Computed values

With r2SCAN, we obtain for CaCuF4 (space group Pnc2) an electron mass (along c) of 3.3 m_e, an electron mass (along a) of 6.3 m_e and an electron mass (along b) of 6.3 m_e.